r2SCAN gives MoTi2N4 [#62] a density of 5.61 g/cc, a crystal binding energy relative to isolated atoms of 6.19 eV per atom and a density of states at the Fermi level of 0.07 per eV per atom.